Task: estimate the ωB97M-V/C-PCM//B3LYP-D4 result for the breaking of the silicon–oxygen bond of Si(OSiH3)F2-OSiH3, a cluster mimicking SiO2, by the F⁻ anion with the NH4⁺ cation in water (3 additional explicit water molecules, 1 M preassociated etchant, associative pathway) (remark: this method missed its lab check; the change with temperature is unreliable).
Answer: log10 of the per-bond transition state theory rate in s⁻¹ at 80 °C with 1 M preformed etchant complex 3.2

Q: What does PBE0-D3(BJ)/SMD//B3LYP-D4 give for the aqueous cleavage of the Si-H bond of Si(SiH3)(OH)2-H (a cluster model of silicon) by water (3 further explicit waters, in pure water, associative path) (remark: this method missed its lab check; the change with temperature is unreliable)?
A: The decadic logarithm of the Eyring–Polanyi rate per bond in s⁻¹ at 80 °C in neat water is -1.0 and the decadic logarithm of the Eyring–Polanyi rate per bond in s⁻¹ at 160 °C in neat water is -0.1.

Q: What does r2SCAN-D4/SMD//B3LYP-D4 give for the aqueous cleavage of the Si-Si bond of SiH(OSiH3)2-SiH3 (a cluster model of silicon's native oxide) by OH⁻ (3 further explicit waters, etchant at 1 mol/L, associative path) (remark: this method missed its lab check; the change with temperature is unreliable; rough, as its top isn't a saddle)?
A: The base-10 logarithm of the per-bond Eyring rate in s⁻¹ at 80 °C and an etchant concentration of 1 mol L⁻¹ is 5.4.

Q: What does r2SCAN-D4/SMD//B3LYP-D4 give for the hydrolytic cleavage of Si(CH3)3-OSiH3 (model cluster for low-k SiOCH) at its Si–O bond with the aid of H3PO4 in aqueous medium (direct mechanism with no adduct intermediate, 3 additional explicit waters, etchant concentration 1 mol/L) (remark: this method missed its lab check; the change with temperature is unreliable)?
A: The base-10 logarithm of the per-bond Eyring rate in s⁻¹ at 80 °C and an etchant concentration of 1 mol L⁻¹ is -3.8 and the base-10 logarithm of the per-bond Eyring rate in s⁻¹ at 160 °C and an etchant concentration of 1 mol L⁻¹ is -2.5.

Q: What does PBE0-D3(BJ)/SMD//B3LYP-D4 give for H3O⁺-mediated hydrolytic rupture of the Nb–N bond of the oxidized niobium nitride surface model NbO(OH)2-NHNbO(OH)2 in aqueous acid (1 M etchant, +3 explicit H2O, hydrolytic cleavage) (remark: this method missed its lab check; the change with temperature is unreliable; rough, as its top isn't a saddle; the metal has fewer neighbors than in many solids, so may react far more easily than its film; the metal may hold too few waters; ωB97M-V's barriers on metals are below measured ones; forms with a further bridge, which can be much lower, were left out)?
A: The base-10 logarithm of the per-bond Eyring rate in s⁻¹ at 80 °C and an etchant concentration of 1 mol L⁻¹ is 9.1 and the base-10 logarithm of the per-bond Eyring rate in s⁻¹ at 160 °C and an etchant concentration of 1 mol L⁻¹ is 10.1.

Q: What does ωB97M-V/C-PCM//B3LYP-D4 give for the aqueous reaction Ge(OH)3-OH + HCl (Ge-O bond cleavage) (3 additional explicit water molecules, 1 M preassociated etchant, associative pathway) (remark: this method missed its lab check; the change with temperature is unreliable)?
A: The log10 of the per-bond transition state theory rate in s⁻¹ at 80 °C with 1 M preformed etchant complex is 8.3.

Q: What does PBE0-D3(BJ)/SMD//B3LYP-D4 give for the rupture of the Si–Si bond in Si(SiH3)(OH)2-SiH3 (a cluster representing silicon) by hydrolysis in aqueous medium with HF as promoter (direct mechanism with no adduct intermediate, 3 additional explicit waters, etchant concentration 1 mol/L) (remark: this method missed its lab check; the change with temperature is unreliable)?
A: The base-10 logarithm of the per-bond Eyring rate in s⁻¹ at 80 °C and an etchant concentration of 1 mol L⁻¹ is -3.0.

Task: estimate the ωB97M-V/C-PCM//B3LYP-D4 result for neutral hydrolysis of the Ge–N bond of Ge(OH)3-NH2 (a model cluster for the oxidized germanium nitride surface) in water (pure water, 3 explicit water molecules added, via the associative pathway) (remark: this method missed its lab check; the change with temperature is unreliable).
Answer: decadic logarithm of the Eyring–Polanyi rate per bond in s⁻¹ at 80 °C in neat water 5.1 and decadic logarithm of the Eyring–Polanyi rate per bond in s⁻¹ at 160 °C in neat water 4.8

Task: estimate the LC-ωPBE-D3(BJ)/SMD//B3LYP-D4 result for the aqueous cleavage of the Si-C bond of Si(OH)2-CH2 in the ring Si(OH)2CH2(SiH2CH2)2 (a cluster model of SiC or SiCO) by F⁻ (3 additional explicit water molecules, 1 M etchant, associative mechanism) (remark: this method missed its lab check; the change with temperature is unreliable).
Answer: base-10 logarithm of the per-bond Eyring rate in s⁻¹ at 80 °C and an etchant concentration of 1 mol L⁻¹ -13.5

Task: estimate the LC-ωPBE-D3(BJ)/SMD//B3LYP-D4 result for the aqueous cleavage of the Hf-O bond of Hf(OH)3-OY(OH)2(H2O) (a cluster model of doped or mixed HfO2) by OH⁻ (1 M etchant, +3 explicit H2O, hydrolytic cleavage) (remark: this method missed its lab check; the change with temperature is unreliable; the metal has fewer neighbors than in many solids, so may react far more easily than its film; the metal may hold too few waters; ωB97M-V's barriers on metals are below measured ones; forms with a further bridge, which can be much lower, were left out).
Answer: base-10 logarithm of the per-bond Eyring rate in s⁻¹ at 80 °C and an etchant concentration of 1 mol L⁻¹ 3.4

Task: estimate the ωB97M-V/C-PCM//B3LYP-D4 result for the reaction of HF with SiF3–SnH3 (model compound for SiGeSn) that cleaves the Si–Sn linkage in aqueous solution (3 additional explicit water molecules, 1 M etchant, associative mechanism) (remark: this method missed its lab check; the change with temperature is unreliable).
Answer: base-10 logarithm of the per-bond Eyring rate in s⁻¹ at 80 °C and an etchant concentration of 1 mol L⁻¹ 1.5

Q: What does DLPNO-CCSD(T)/CBS//B3LYP-D4 plus ωB97M-V/SMD solvation give for the cleavage of the Si-Cl bond in Si(OH)3-Cl by aqueous F⁻ (3 additional explicit water molecules, 1 M etchant, associative mechanism) (remark: this method missed its lab check; the change with temperature is unreliable)?
A: The base-10 logarithm of the per-bond Eyring rate in s⁻¹ at 80 °C and an etchant concentration of 1 mol L⁻¹ is 6.8.

Q: What does PBE0-D3(BJ)/SMD//B3LYP-D4 give for the aqueous cleavage of the Si-Ge bond of SiH(OH)2-GeH3 (a cluster model of SiGe) by HF2⁻ (3 further explicit waters, etchant at 1 mol/L, associative path) (remark: this method missed its lab check; the change with temperature is unreliable; ωB97M-V's barriers for Ge and SiGe are far above those from measured etch rates)?
A: The base-10 logarithm of the per-bond Eyring rate in s⁻¹ at 80 °C and an etchant concentration of 1 mol L⁻¹ is 3.8.

Task: estimate the r2SCAN-D4/SMD//B3LYP-D4 result for the NH2O⁻-induced splitting of the Si–N bond of the water-solvated silicon nitride cluster Si(NHSiH3)3-NH2 (3 additional explicit water molecules, 1 M etchant, associative mechanism) (remark: this method missed its lab check; the change with temperature is unreliable; a lower path may exist; ωB97M-V's Si-N barriers are far below those from measured etch rates).
Answer: base-10 logarithm of the per-bond Eyring rate in s⁻¹ at 80 °C and an etchant concentration of 1 mol L⁻¹ 1.8

Task: estimate the DLPNO-CCSD(T)/CBS//B3LYP-D4 plus ωB97M-V/SMD solvation result for the oxidation of the Si-Si bond in the silicon cluster model Si(OH)3-SiH3 by Cl2 in aqueous solution (3 additional explicit water molecules, 1 M etchant, single-step oxidation) (remark: this method missed its lab check; the change with temperature is unreliable).
Answer: base-10 logarithm of the per-bond Eyring rate in s⁻¹ at 80 °C and an etchant concentration of 1 mol L⁻¹ -1.3

Q: What does r2SCAN-D4/SMD//B3LYP-D4 give for hydrolysis of the Si–N bond in the silicon nitride cluster model Si(NH2)(OH)2-NHSiH3 by water in aqueous solution (pure water, 3 explicit water molecules added, via the associative pathway) (remark: this method missed its lab check; the change with temperature is unreliable; ωB97M-V's Si-N barriers are far below those from measured etch rates)?
A: The decadic logarithm of the Eyring–Polanyi rate per bond in s⁻¹ at 80 °C in neat water is 6.5 and the decadic logarithm of the Eyring–Polanyi rate per bond in s⁻¹ at 160 °C in neat water is 6.2.

Task: estimate the PBE0-D3(BJ)/SMD//B3LYP-D4 result for Si(OSiH3)2F–OSiH3 + H2O (aqueous Si–O cleavage, SiO2 cluster model) (pure water, 3 explicit water molecules added, via the associative pathway) (remark: this method missed its lab check; the change with temperature is unreliable).
Answer: decadic logarithm of the Eyring–Polanyi rate per bond in s⁻¹ at 80 °C in neat water 2.0 and decadic logarithm of the Eyring–Polanyi rate per bond in s⁻¹ at 160 °C in neat water 2.2

Task: estimate the r2SCAN-D4/SMD//B3LYP-D4 result for the aqueous cleavage of the In-O bond of In(OH)2(H2O)-OSn(OH)3 (a cluster model of an oxide of In, Ga, Zn or Sn, such as IGZO or ITO) by H3PO4 (3 further explicit waters, etchant at 1 mol/L, a path on which the metal first binds the new group) (remark: this method missed its lab check; the change with temperature is unreliable; the metal has fewer neighbors than in many solids, so may react far more easily than its film; the metal may hold too few waters; ωB97M-V's barriers on metals are below measured ones; forms with a further bridge, which can be much lower, were left out).
Answer: base-10 logarithm of the per-bond Eyring rate in s⁻¹ at 80 °C and an etchant concentration of 1 mol L⁻¹ 7.0 and base-10 logarithm of the per-bond Eyring rate in s⁻¹ at 160 °C and an etchant concentration of 1 mol L⁻¹ 8.0

Task: estimate the PBE0-D3(BJ)/SMD//B3LYP-D4 result for the aqueous oxidation of the Si-H bond of Si(SiH3)3-H (a cluster model of silicon) by H2O2 with NH3 (3 more explicit waters, c(etchant) = 1 mol/L, etchant preassembled, oxidation in multiple steps) (remark: this method missed its lab check; the change with temperature is unreliable).
Answer: log10 of the per-bond transition state theory rate in s⁻¹ at 80 °C with 1 M preformed etchant complex -4.8

Q: What does r2SCAN-D4/SMD//B3LYP-D4 give for the aqueous oxidation of the Ge-Si bond of Ge(GeH3)2(OH)-SiH3 (a cluster model of SiGe) by H2O2 (3 further explicit waters, etchant at 1 mol/L, multistep oxidation) (remark: this method missed its lab check; the change with temperature is unreliable; ωB97M-V's barriers for Ge and SiGe are far above those from measured etch rates)?
A: The base-10 logarithm of the per-bond Eyring rate in s⁻¹ at 80 °C and an etchant concentration of 1 mol L⁻¹ is 1.4.

Task: estimate the LC-ωPBE-D3(BJ)/SMD//B3LYP-D4 result for the aqueous oxidation of the Si-H bond of SiH-H on an edge of a ten-atom cage cut from silicon and capped with H, as on a (100) face (a cluster model of silicon) by HO2⁻ (stepwise oxidation mechanism, 3 additional explicit waters, etchant concentration 1 mol/L) (remark: this method missed its lab check; the change with temperature is unreliable).
Answer: base-10 logarithm of the per-bond Eyring rate in s⁻¹ at 80 °C and an etchant concentration of 1 mol L⁻¹ -3.4

Q: What does r2SCAN-D4/SMD//B3LYP-D4 give for the aqueous oxidation of the Si-Ge bond of Si(OSiH3)3-GeH3 (a cluster model of SiGe under its native oxide) by peracetic acid (3 further explicit waters, etchant at 1 mol/L, multistep oxidation) (remark: this method missed its lab check; the change with temperature is unreliable; ωB97M-V's barriers for Ge and SiGe are far above those from measured etch rates)?
A: The base-10 logarithm of the per-bond Eyring rate in s⁻¹ at 80 °C and an etchant concentration of 1 mol L⁻¹ is 2.2.

Q: What does PBE0-D3(BJ)/SMD//B3LYP-D4 give for Si–O bond cleavage in SiF3-OSiH3 (SiO2 cluster model) by HF with acetic acid in aqueous solution (3 additional explicit water molecules, 1 M preassociated etchant, associative pathway) (remark: this method missed its lab check; the change with temperature is unreliable)?
A: The log10 of the per-bond transition state theory rate in s⁻¹ at 80 °C with 1 M preformed etchant complex is 6.7.

Q: What does LC-ωPBE-D3(BJ)/SMD//B3LYP-D4 give for H2O2-mediated oxidation of the SiGe model compound SiH(GeH3)2–H at the Si–H bond in water (stepwise oxidation mechanism, 3 additional explicit waters, etchant concentration 1 mol/L) (remark: this method missed its lab check; the change with temperature is unreliable)?
A: The base-10 logarithm of the per-bond Eyring rate in s⁻¹ at 80 °C and an etchant concentration of 1 mol L⁻¹ is -13.1.